Calculated properties

| formula | space group | system | functional | remark | result |
|---|---|---|---|---|---|
| Se vacancy with added O close to the interface between amorphous Al$_{2}$O$_{3}$ and the underlying monolayer WSe$_{2}$ | - | 1.6 Å from interface 1, on the WSe$_{2}$ monolayer side | HSE06+D3(BJ) | one site in one model; includes a wider rearrangement of the stack; an unsure charge correction; not checked against measurements | E$_{b}$(O) at constant q = -2 (vs. free O atom, E$_{b}$ > 0 means bound) 7.13 eV; passivation energy relative to a free O atom (positive for binding), E$_{F}$ at the conduction-band edge of monolayer WSe$_{2}$ 7.02 eV |
| hydroxylated alpha-phase Al$_{2}$O$_{3}$ (0001) with 15.3 × 10¹⁴ bridging OH groups per cm² | - | C atom (in a molecule with no bond to the surface; bonded to 3 H and C) of intact adsorbed butanal, adsorbed at an areal density of 0.73/nm² | HSE06 ΔSCF on r2SCAN+rVV10 geometries | not checked against measurements | core-level C 1s binding-energy shift (relative to C bonded to 3 H and C in gaseous butanal) -0.97 eV |
| ZrN | Fm$\bar{3}$m | compressive loading in the [110] direction, uniaxial stress state | r2SCAN | past the first instability in r2SCAN | length of the most stretched Zr–N bond at 22% compressive strain 2.284 angstrom; length of the most stretched Zr–N bond at 24% compressive strain 2.292 angstrom; length of the most stretched Zr–N bond at 26% compressive strain 2.312 angstrom; length of the most stretched Zr–N bond at 28% compressive strain 2.330 angstrom; length of the most stretched Zr–N bond at 28.5% compressive strain 2.337 angstrom; length of the most stretched Zr–N bond at 29% compressive strain 2.341 angstrom |
| amorphous Ta3N5 | - | reaction Ta-N + H2S → Ta-SH + H-N of one molecule with one Ta-N bond, mean over 2 typical bonds | rev-vdW-DF2 on r2SCAN+rVV10 geometries | the same calculation in r2SCAN+rVV10 missed its lab check on reaction energies; a learned potential made the glass; the search is unsure in glasses with a metal; many such bonds gave no path; at some sites the attacked bond doesn't fully break; at some sites it includes a lasting rearrangement of the glass | Δ$_{r}$E relative to the infinitely separated molecule and glass, negative if exoergic 0.64 eV |
| gaseous Sc(OH)(OEt)2 | - | name: diethoxo(hydroxo)scandium | CCSD(T)//ωB97X-D3(BJ) | not checked against measurements | first vertical ionization energy 9.65 eV; adiabatic ionization energy 9.02 eV; adiabatic EA 0.28 eV; anion vertical detachment energy 0.60 eV |
| Hf | P6$_{3}$/mmc | Ir$_\text{i}$ diffusion | PBEsol on r2SCAN geometries | the same calculation in r2SCAN missed its lab check; a lower path may be missing | height of the highest saddle point above the substitutional configuration of the diffusing atom 2.02 eV |
| In-Ga-Zn oxide (amorphous, 1:4:1 metal atomic ratio) | - | Ga atom (bonded to 5 O; to 4 O without the defect; 3.27 Å from the defect) at interstitial H (charge -1; as a hydroxyl; nearest metals Ga at 2.4 Å, Ga at 2.7 Å, In at 2.8 Å, In at 3.0 Å and Ga at 3.1 Å) | r2SCAN | such values missed their lab check; a learned potential made the glass; metals trap two of the electrons, and in HSE06 such forms are almost never as stable as charge +1; the sign means little, as η is near 1 | C_Q(⁷¹Ga) -16.1 MHz; asymmetry η$_{Q}$ of the quadrupole coupling tensor 0.97 |
| amorphous oxide of In and Ga in the atomic ratio 3:1 | - | O atom (of a hydroxyl; neighbours In at 2.24 Å (which has 6 O), In at 2.28 Å (5 O), In at 2.33 Å (6 O); H at 1.004 Å; 1.0 Å from the defect) at interstitial H (charge +1; as a hydroxyl; nearest metals In at 2.6 Å, In at 2.6 Å, In at 2.6 Å, In at 2.8 Å and In at 3.2 Å) | HSE06 ΔSCF on r2SCAN geometries | a learned potential made the glass; includes a lasting rearrangement of the glass; without the cell's charged background, about 0.2 eV higher per unit of positive charge | O 1s XPS binding energy shift vs. the mean over O atoms in the defect-free film 0.94 eV |
| gas-phase dissociative ionization e⁻ + LaCl2(NEt2) → LaCl2⁺ + NEt2 + 2 e⁻ | - | - | r2SCAN-D4//ωB97X-D3(BJ) | not checked against measurements | E$_{th}$ (thermochemical, 0 K) 9.42 eV |
| C-type Y$_{2}$O$_{3}$ | - | H-Ca pair (H$_\text{i}$–Ca$_\text{Y}$), charge -1, spin 1/2, on the Y site with 6 O at a mean 2.28 Å, about C1 symmetry, nucleus: O with 4 Y at 2.26 to 2.31 Å and 1 H at 2.51 Å, 2.51 Å from the atom with the most spin | DD-PBE0 on HSE06 geometries | this charge is never the stable one | isotropic part of the ¹⁷O hyperfine tensor -15.2 MHz; anisotropic ¹⁷O hyperfine coupling constant b (A∥ = a + 2b) -8.54 MHz; ¹⁷O nuclear quadrupole coupling e²Qq/h -0.86 MHz; ∫(ρ↑ − ρ↓) dV over the atom's Voronoi cell 0.048 electrons |
| 2H-WSe$_{2}$ | - | vacancy-N pair (V$_\text{Se}$–N$_\text{Se}$), 2H polytype, at the measured lattice, charge -1, C1 symmetry, local vibrational mode: the highest of 4 | PBEsol | the ground state's spin is unsure | harmonic frequency 598 cm^-1 |
| octafluorocyclobutane adsorbed on hydroxylated rutile SnO2(110), with 4.7 terminal OH and 4.7 bridging OH per nm² | - | undissociated, 0.78 molecules/nm² | r2SCAN+rVV10 | - | minimum non-bonding separation of adsorbate F from surface H 2.40 angstrom |
| baddeleyite-type HfO$_{2}$ | - | vacancy-vacancy pair (V$_\text{O}$–V$_\text{Hf}$), O site surrounded by 3 Hf atoms averaging 2.08 Å away, m$_{tot}$(q = -2) = 0 μB, m$_{tot}$(q = -3) = 1 μB, q = -2 not in its ground-state configuration | DD-r2SCAN | such values missed their lab check | reorganisation energy λ for q = -2, starting at the q = -3 equilibrium geometry 1.26 eV; Huang-Rhys parameter for charge state -2, from the relaxed geometry of charge state -3 41; 1D effective phonon energy ħΩ, charge -2, -2/-3 CCD 26 meV; reorganisation energy λ for q = -3, starting at the q = -2 equilibrium geometry 1.17 eV; Huang-Rhys parameter for charge state -3, from the relaxed geometry of charge state -2 39; 1D effective phonon energy ħΩ, charge -3, -2/-3 CCD 25 meV |
| hydroxylated beta-Ga$_{2}$O$_{3}$ (010) surface with 5.8 terminal and 5.8 bridging OH groups per square nanometre | - | reaction O-H* + Sn(OMe)4 → O-Sn(OMe)3* + MeOH (first ligand exchange), surface cell area 1.37 nm² | transition-state theory on ωB97M-V//r2SCAN+rVV10 | r2SCAN+rVV10 missed its lab check on barriers; a higher saddle may lie on the way; other bonds change too; the products lie above the transition state | log10[k(100 °C)/s⁻¹], starting from the adsorbed state -7.3; log10[k(200 °C)/s⁻¹], starting from the adsorbed state -3.0; log10[k(300 °C)/s⁻¹], starting from the adsorbed state -0.1; log10[k(400 °C)/s⁻¹], starting from the adsorbed state 1.9 |
| an extra Y atom in amorphous Ru46W28N26 | - | relaxed from the largest voids, mean over sites | RPBE on r2SCAN geometries | the same calculation in r2SCAN missed its lab check; a learned potential made the glass; the glass settled further at some sites; single hops understate the barrier to diffusion | E$_{m}$ of the easiest single hop 1.45 eV |
| hydrolytic cleavage of the tungsten–oxygen bond of the WO$_{3}$ model compound WO$_{2}$(OH)-OWO$_{2}$OH by H2O in an aqueous medium | - | 2 extra explicit H2O, pure water, hydrolysis reaction | ωB97M-V/SMD//B3LYP-D4 | this method missed its lab check; in ωB97M-V/SMD it lies below a neighboring minimum, so is no barrier from that side; includes the metal's uptake of water; the metal may hold too few waters; forms with a further bridge, which can be much lower, were left out | Gibbs free energy of activation for W–O bond cleavage at 25 °C relative to the separated reactants -7.4 kJ/mol |
| a-HfO$_{2}$ on a-In$_{3}$GaZn$_{2}$O$_{8}$ | - | O vacancy with added 2 H (charge +4; at the interface; nearest its centre are O at 1.6 Å, In at 1.7 Å and O at 2.3 Å) in a stack | PBEsol on HSE06 geometries | atoms' shifts narrowly missed their lab check; one small model of the interface; includes a wider rearrangement of the stack; the passivant doesn't stay bonded at the defect | initial-state O 1s BE with the defect minus that without it, for one atom 1.6 Å from the defect center 1.34 eV; initial-state In 3d BE with the defect minus that without it, for one atom 1.7 Å from the defect center 0.97 eV; initial-state O 1s BE with the defect minus that without it, for one atom 2.3 Å from the defect center 1.35 eV; initial-state Hf 4f BE with the defect minus that without it, for one atom 2.3 Å from the defect center 0.78 eV; initial-state O 1s BE with the defect minus that without it, for one atom 2.6 Å from the defect center 0.70 eV; initial-state O 1s BE with the defect minus that without it, for one atom 2.7 Å from the defect center 0.99 eV |
| gaseous SiCl4(PMe3) | - | name: tetrachloro(trimethylphosphine)silicon | G0W0@ωB97X-D3(BJ)//ωB97X-D3(BJ) | - | BE of occupied level 1 (levels counted from the highest, degeneracies grouped) 9.7 eV; BE of occupied level 2 (levels counted from the highest, degeneracies grouped) 10.5 eV; BE of occupied level 3 (levels counted from the highest, degeneracies grouped) 11.3 eV; BE of occupied level 4 (levels counted from the highest, degeneracies grouped) 12.1 eV; BE of occupied level 5 (levels counted from the highest, degeneracies grouped) 13.0 eV; BE of occupied level 6 (levels counted from the highest, degeneracies grouped) 13.8 eV |
| 3C-SiC | - | Ni in an interstitial position (Ni$_\text{i}$), charge state +1, 1 unpaired electron, free-carrier scattering neglected, defect concentration 1 × 10²⁰ cm⁻³ | PBEsol (partly with r2SCAN force constants) + T-matrix and Boltzmann transport | the same calculation in r2SCAN missed its lab check on dopants that give free carriers; the defect's scattering is probably a little low; leaves out scattering by the defect's spin or reorientation; sensitive to a small gap between the defect's levels | mean phonon-defect scattering rate at 2 THz (force-constant perturbation only) 0.17 ns⁻¹; mean phonon-defect scattering rate at 3 THz (force-constant perturbation only) 1.1 ns⁻¹; mean phonon-defect scattering rate at 4 THz (force-constant perturbation only) 4.8 ns⁻¹; mean phonon-defect scattering rate at 6 THz (force-constant perturbation only) 100 ns⁻¹; mean phonon-defect scattering rate at 8 THz (force-constant perturbation only) 83 ns⁻¹; mean phonon-defect scattering rate at 12 THz (force-constant perturbation only) 98 ns⁻¹ |
| gas-phase oxygen atom transfer (OAT) reaction of NiCl$_{2}$ with N$_{2}$O forming NiOCl$_{2}$ and N$_{2}$ | - | - | CCSD(T)//ωB97X-D3(BJ) | the same calculation in ωB97M-V missed its lab check on transition metals' reaction enthalpies; a large T1 diagnostic | molar reaction enthalpy Δ$_{r}$H at T = 298 K 54.7 kJ/mol |
| the reaction CH2N* → HCN* + H* on Al/Cu-terminated η2-CuAl(001) (axes b < c < a) | - | - | optB88-vdW//rev-vdW-DF2 | not checked against measurements | reaction energy E$_{rxn}$, non-interacting separate adsorbates 0.51 eV |
| Al$_{2}$O$_{3}$ on (0001)-oriented SiC (4H polytype) | - | Al atom (bonded to 1 O at 1.82 Å, 1 C at 2.04 Å and 2 Al at 2.49 to 2.52 Å; 1.2 Å from the defect's centre; 1.2 Å into the amorphous Al2O3 from the interface at the C face (000-1) of 4H-SiC) at an O vacancy (charge -2; 1.8 Å into the amorphous Al2O3 from the interface at the C face (000-1) of 4H-SiC) in a stack | PBEsol ΔSCF on HSE06 geometries | atoms' shifts narrowly missed their lab check; one small model of the interface; the frozen core made Al's shifts 12% off in test molecules | Al 2p BE shift (reference: mean peak position inside the amorphous Al$_{2}$O$_{3}$, defect absent) -3.72 eV; initial-state part of ΔE$_{B}$(Al 2p) w.r.t. the mean E$_{B}$ of interior sites in amorphous Al$_{2}$O$_{3}$ with the defect absent -2.51 eV; screening contribution to the Al 2p binding-energy shift with respect to the average inside the a-Al$_{2}$O$_{3}$ without the defect -1.21 eV |
| single Au adatom on the Zr(0001) surface | - | - | transition-state theory on r2SCAN+rVV10 with PBEsol's prefactor | this method missed its lab check on barriers; the slab's magnetism may be an artefact | single-path hopping rate in the most favorable direction at 25 °C 4.4e+09 s⁻¹; single-path hopping rate in the most favorable direction at 100 °C 1.4e+10 s⁻¹; single-path hopping rate in the most favorable direction at 250 °C 5.3e+10 s⁻¹ |
| Pt$_{2}$Al$_{3}$ | P$\bar{3}$m1 | free-standing 0.49 nm diameter [2-1-10] nanowire, 5 atoms/cell, cell formula Al$_{3}$Pt$_{2}$ | r2SCAN | - | broken-bond fraction of the ideal bulk-truncated structure (bulk bonds ≤ 3.09 Å) 50 %; fraction of undercoordinated atoms in the ideal bulk-cut structure 100 % |
| ligand-exchange intermediate for TiF$_{4}$(g) + TiCl$_{4}$(g) → TiClF$_{3}$(g) + TiCl$_{3}$F(g) | - | total spin 0, having both the existing and the new bonds | ωB97X-D3(BJ) | - | relative entropy at 298 K and 1 bar (vs. separated reactants) -142.8 J/(mol K); overall charge on the first reactant's atoms by Hirshfeld (stockholder) partitioning -0.08 e |
| decomposition of adsorbed (CH₃)₂NNH₂ to adsorbed N(CH₃)₂ and adsorbed NH₂ on Mo(110) with 10.7 preadsorbed O atoms per nm² | - | A = 1.12 nm² | r2SCAN+rVV10//rev-vdW-DF2 | the same calculation in rev-vdW-DF2 missed its lab check on clean surfaces' barriers; the layer has a lower arrangement that the search missed; any barrier to entering the layer is left out | E$_{a}$,app (from the gas-phase reactant) -1.29 eV |
| h-BN | P6$_{3}$/mmc | N-N pair (N$_\text{B}$–N$_\text{B}$), at the measured lattice, charge 0, atom: B with 3 N at 1.44 to 1.49 Å, 2.5 Å from the defect | r2SCAN ΔSCF | such values missed their lab check, which had only other elements | ΔE$_{B}$(B 1s) relative to the perfect crystal 0.31 eV; initial-state term of ΔE$_{B}$(B 1s) (defective minus perfect crystal) 0.47 eV; core-hole screening component of the boron 1s XPS chemical shift vs. the defect-free crystal -0.16 eV |
| Si,Sn co-doped antipolar orthorhombic Pbca ZrO$_{2}$ with 6.25% Si and 6.25% Sn on the cation sites | - | σ = 0, single SQS configuration, Zr$_{28}$Si$_{2}$Sn$_{2}$O$_{64}$ | r2SCAN+rVV10 | not checked against measurements | smallest pseudocubic lattice constant 5.004 angstrom; median of the three pseudocubic lattice parameters 5.083 angstrom; long-axis lattice parameter of the pseudocubic cell 5.220 angstrom |
| MgO | Fm-3m | N on O's site next to a vacancy of O, charge +2, spin 1/2, about C2 symmetry, nucleus: O with 6 Mg at 2.09 to 2.12 Å, 3.03 Å from the atom with the most spin, mean of 2 alike | HSE06 | - | principal component of A(¹⁷O) with the smallest absolute value 0.03 MHz; oxygen-17 hyperfine interaction tensor eigenvalue with the middle absolute value 0.04 MHz; oxygen-17 hyperfine interaction tensor eigenvalue farthest from zero -8.18 MHz; core contribution to the ¹⁷O Fermi contact term 2.04 MHz |
| elementary step RhCl₃* → RhCl₂* + Cl* on C₂H₅-covered Rh(111) with 5.0 preadsorbed C₂H₅ per nm² | - | A = 1.01 nm² | r2SCAN+rVV10//rev-vdW-DF2 | the same calculation in rev-vdW-DF2 missed its lab check on clean surfaces' barriers; no saddle, and the path may rise further; the slab's lower magnetic state isn't used | highest energy on the proposed pathway, relative to the vapor-phase reactant -3.97 eV |
| the aqueous cleavage of the Hf-O bond of Hf(OH)3-OHf(OH)3 (a cluster model of HfO2) by H2O2 (keeping its O-O bond) | - | 3 further explicit waters, etchant at 1 mol/L, a path on which the metal first binds the new group | ωB97M-V/SMD//B3LYP-D4 | this method missed its lab check; includes the metal's uptake of water; the metal may hold too few waters; forms with a further bridge, which can be much lower, were left out | electronic energy of TS4 (Hf–O bond cleavage) relative to the separated reactants -137.7 kJ/mol; electronic energy change from the isolated reactants to the product complex -145.1 kJ/mol |
| TiAlN$_{2}$ | I4$_{1}$/amd | He$_\text{i}$ diffusion, He adjacent to 1 Al and 1 N at the highest saddle of the three-dimensional diffusion path, with host Al shifted out of lattice positions | r2SCAN | - | ħω of He (softer of two modes perpendicular to the path, fixed host) 57 meV; higher vibrational energy ħω of He perpendicular to the migration path (host atoms fixed) 218 meV |